Compound  Space group  Functional  Result
Co1 P1 Ta1  Pnma  r2SCAN  site moments (Ta) 0.05 μB; site moments (Co) 0.71 μB
V3FeRu2  P4/mmm  r2SCAN  site moments (Fe) 2.29 μB; site moments (Ru) 0.14 μB
Fe1 Pt1 Zr4  P4/mcc  r2SCAN  site moments (Zr) -0.09 μB; site moments (Fe) 2.18 μB
NiPdPtCu  P4mm  r2SCAN  site moments (Ni) 1.07 μB; site moments (Pd) 0.25 μB; site moments (Pt) 0.28 μB; site moments (Cu) 0.04 μB
Al1 Fe1 Sc1  Imma  r2SCAN  site moments (Sc) -0.37 μB; site moments (Fe) 2.45 μB; site moments (Al) -0.05 μB
Ag3 Cl6 Pu1  R-3  r2SCAN+rVV10  site moments (Pu) 4.71 μB
C$_{32}$H$_{32}$CuN$_{2}$O$_{10}$  P-1  r2SCAN+rVV10  site moments (N) 0.05 μB; site moments (Cu) 0.64 μB
Sb5 Sc1 U3  P6$_{3}$/mcm  r2SCAN+rVV10  site moments (U) 2.49 μB; site moments (Sc) -0.08 μB
C$_{18}$H$_{20}$CuN$_{6}$O$_{14}$  P-1  r2SCAN+rVV10  site moments (Cu) 0.68 μB
C$_{26}$H$_{38}$N$_{4}$NiO$_{4}$  P-1  r2SCAN+rVV10  site moments (Ni) 1.60 μB
K4 Mn1 Sc3 Te8  R-3m  r2SCAN+rVV10  site moments (Mn) 4.24 μB
Co5 Ir1  P-62m  r2SCAN  site moments (Ir) 0.71 μB
Na3 O6 Ru1 Tl2  C2/m  r2SCAN  site moments (Tl) -0.03 μB; site moments (Ru) 0.84 μB
RbPb2PuBr8  P2/m  r2SCAN+U  site moments (Pu) 4.81 μB
Fe8Pt  I4/mmm  r2SCAN  site moments (Pt) 0.55 μB
Ba1 F6 Ni2  P-31m  r2SCAN+U  site moments (Ni) 1.75 μB; site moments (F) 0.06 μB
FeV2Se4  Cm  r2SCAN  site moments (Fe) 3.47 μB
NbMnSi  P4/nmm  r2SCAN  site moments (Nb) -0.08 μB; site moments (Mn) 2.29 μB; site moments (Si) -0.04 μB
Li4 Np3 Se8 V1  R-3m  r2SCAN  site moments (Np) 3.55 μB; site moments (V) 2.50 μB
Cr1 S6 Ti2 Zr1  R3  r2SCAN  site moments (Cr) 2.94 μB; site moments (Zr) 0.06 μB
CuC$_{10}$N$_{2}$H$_{6}$I$_{4}$Br$_{2}$  P-1  r2SCAN+rVV10  site moments (Cu) 0.53 μB; site moments (N) 0.05 μB; site moments (Br) 0.10 μB
Fr2 O7 Pu2  C2/m  r2SCAN  site moments (Pu) 1.74 μB
Fe1 Ga2 Ni1  P4/mmm  r2SCAN  site moments (Fe) 2.62 μB; site moments (Ni) -0.12 μB; site moments (Ga) -0.04 μB
Al1 Cr1 F6 In1  C2  r2SCAN+U  site moments (Cr) 3.15 μB